{"compound": "reaction Ru(acac)2(CO)2* → Ru(CH3C(O)CHC(CH2)O)(acac)(CO)2* + H* on Ru(0001) precovered with 23.9 B per nm²", "system": "1.59 nm² cell, acac: acetylacetonate", "method": "RPBE//rev-vdW-DF2", "remark": "the surface itself rearranges; the search may have missed a lower arrangement of the layer; the reactant is unbound in this method, so this means little", "activation barrier from the adsorbed reactant [eV]": 1.52}
{"compound": "the reaction HCOOH* → CHOH* + O* on Mo(110) precovered with 1.7 (CH3)3CN per nm²", "system": "1.75 nm² cell", "method": "RPBE//rev-vdW-DF2", "activation barrier from the adsorbed reactant [eV]": 0.41, "reverse activation barrier from the separately adsorbed products [eV]": 1.65}
{"compound": "the reaction CH3OH* → CH2OH* + H* on Ir(111) precovered with 9.7 O per nm²", "system": "1.03 nm² cell", "method": "rev-vdW-DF2", "remark": "this method missed its lab check on clean surfaces' barriers; the layer rearranges into a higher form than its reference, and a lower one may exist; the barrier may be too high, as the path starts above the reactants' lowest state; the search may have missed a lower arrangement of the layer", "activation barrier from the adsorbed reactant [eV]": 1.29, "reverse activation barrier from the separately adsorbed products [eV]": 0.65}
{"compound": "reaction Al(N(CH3)2)2I* → Al(N(CH3)2)I* + N(CH3)2* on Al-terminated D023-ZrAl3(110)", "method": "r2SCAN+rVV10//rev-vdW-DF2", "remark": "the same calculation in rev-vdW-DF2 missed its lab check", "activation barrier from the adsorbed reactant [eV]": 0.71, "energy of the transition state relative to the gas-phase reactant [eV]": -2.55}
{"compound": "the reaction CH3O* → CH3* + O* on Mo/Si-terminated tetragonal MoSi2(110)", "method": "optB88-vdW//rev-vdW-DF2", "remark": "the same calculation in rev-vdW-DF2 missed its lab check", "activation barrier from the adsorbed reactant [eV]": 1.24}
{"compound": "Si2Cl6* → SiCl2SiCl3* + Cl* elementary reaction on Si-terminated IrSi ((011) facet, axes b < a < c) with an Ir precoverage of 19.1 per nm²", "system": "1.57 nm² surface supercell", "method": "rev-vdW-DF2", "remark": "this method missed its lab check on clean surfaces' barriers; the surface itself rearranges; the saddle is mainly another motion than the bond's breaking", "activation barrier from the adsorbed reactant [eV]": 0.13, "energy of the transition state relative to the gas-phase reactant [eV]": -0.73}
{"compound": "reaction Al(C2H5)3* → Al(C2H5)2* + C2H5* on Al/Sc-terminated Al3Sc(111) precovered with 2.5 Me-amd per nm²", "system": "2.03 nm² cell, Me-amd: N,N'-dimethylacetamidinate", "method": "rev-vdW-DF2", "remark": "this method missed its lab check on clean surfaces' barriers; the layer rearranges into a higher form than its reference, and a lower one may exist", "activation barrier from the adsorbed reactant [eV]": 0.78, "energy of the transition state relative to the gas-phase reactant [eV]": 0.00}
{"compound": "Hf(NH)F2* → HfNF2* + H* on Hf/N-terminated HfN(100)", "method": "rev-vdW-DF2", "remark": "this method missed its lab check; the barrier may be too low, as DFT didn't follow the whole path", "activation barrier from the adsorbed reactant [eV]": 1.06}
{"compound": "transfer of one hydrogen atom from SiH3Cl* to the surface, leaving SiH2Cl*, on Co/Si-terminated CoSi(100) with Si preadsorbed at an areal density of 13.7 nm⁻²", "system": "1.17 nm² surface supercell", "method": "rev-vdW-DF2", "remark": "this method missed its lab check on clean surfaces' barriers", "activation barrier from the adsorbed reactant [eV]": 0.54, "reverse activation barrier from the separately adsorbed products [eV]": 1.50, "energy of the transition state relative to the gas-phase reactant [eV]": 0.18}
{"compound": "Al(CH3)2Cl* → Al(CH3)Cl* + CH3* on the (001) face of θ-CuAl2, Al-terminated, with 2.2 hfac nm⁻² preadsorbed", "system": "1.83 nm² cell, hfac: hexafluoroacetylacetonate", "method": "optB88-vdW//rev-vdW-DF2", "remark": "the same calculation in rev-vdW-DF2 missed its lab check on clean surfaces' barriers; the layer rearranges into a lower form than its reference; the layer has a lower arrangement that the search missed; counts from the reactant's rearranged layer; the top may be too high, as its layer is in a higher form than the reactant's; the search may have missed a lower arrangement of the layer", "activation barrier from the adsorbed reactant [eV]": 0.61}
{"compound": "the reaction Ni(dmap)2* → Ni(dmap)* + dmap* on Al/Ni-terminated NiAl(110) precovered with 7.3 CH3 per nm²", "system": "1.64 nm² cell, dmap: 1-dimethylamino-2-propoxide", "method": "optB88-vdW//rev-vdW-DF2", "remark": "the same calculation in rev-vdW-DF2 missed its lab check on clean surfaces' barriers; only an estimate, as no saddle converged; DFT didn't follow the whole path", "activation barrier from the adsorbed reactant [eV]": 2.07, "energy of the transition state relative to the gas-phase reactant [eV]": 0.99}
{"compound": "SiH2I2* → SiH2I* + I* on a RuSi(110) slab (CsCl type, Ru/Si-terminated) with a preadsorbed F coverage of 12.3 nm⁻²", "system": "0.97 nm² surface supercell", "method": "rev-vdW-DF2", "remark": "this method missed its lab check on clean surfaces' barriers; the surface itself rearranges; the layer rearranges into a lower form than its reference; an adsorbed state may be short-lived; it may split as it lands; the layer has a lower arrangement that the search missed; counts from the reactant's rearranged layer; the top may be too high, as its layer is in a higher form than the reactant's; may include a further rebuilding of the surface; only an estimate, as no saddle converged; further bonds break past the saddle", "activation barrier from the adsorbed reactant [eV]": 1.53}
{"compound": "SiHCl3* → SiCl3* + H* step on Si-terminated CoSi2(111) at an acetylacetonate (acac) precoverage of 3.4 nm⁻²", "system": "1.49 nm² cell, acac: acetylacetonate", "method": "optB88-vdW//rev-vdW-DF2", "remark": "the same calculation in rev-vdW-DF2 missed its lab check on clean surfaces' barriers; the layer rearranges into a lower form than its reference; the layer has a lower arrangement that the search missed; counts from the reactant's rearranged layer; the barrier may be too low, as DFT didn't follow the whole path; a lower path may have been missed", "activation barrier from the adsorbed reactant [eV]": 2.12}
{"compound": "H elimination from adsorbed Rh(hfac)(CO)2, Rh(hfac)(CO)2* → Rh(CF3C(O)CC(CF3)O)(CO)2* + H*, on Rh(211) at a NH precoverage of 5.6 nm⁻²", "system": "1.78 nm² cell, hfac: hexafluoroacetylacetonate", "method": "rev-vdW-DF2", "remark": "this method missed its lab check on clean surfaces' barriers", "activation barrier from the adsorbed reactant [eV]": 1.18, "energy of the transition state relative to the gas-phase reactant [eV]": -1.41}
{"compound": "reaction PtCl2(CO)2* → PtCl(CO)2* + Cl* on Si-terminated PtSi(011) (axes b < a < c) precovered with 5.7 Cl per nm²", "system": "1.58 nm² surface supercell", "method": "rev-vdW-DF2", "remark": "this method missed its lab check on clean surfaces' barriers; the saddle has no imaginary mode on a rigid slab; the surface itself rearranges; the saddle is mainly another motion than the bond's breaking", "activation barrier from the adsorbed reactant [eV]": 1.50, "energy of the transition state relative to the gas-phase reactant [eV]": 1.08}
{"compound": "the reaction Ni(acac)2* → Ni(CH3C(O)CHC(CH2)O)(acac)* + H* on Ni/Si-terminated NiSi(111) precovered with 5.2 Cl per nm²", "system": "1.54 nm² cell, acac: acetylacetonate", "method": "optB88-vdW//rev-vdW-DF2", "remark": "the same calculation in rev-vdW-DF2 missed its lab check on clean surfaces' barriers; the layer rearranges into a higher form than its reference, and a lower one may exist; the search may have missed a lower arrangement of the layer", "activation barrier from the adsorbed reactant [eV]": 1.34}